Simulation summary

crystal; symmetry; theory; volume [Å^3/atom]
Ca3F8Pb; Pm-3m, cubic; BLYP; 15
CCrSiTi; R3m, rhombohedral; r2SCAN; 12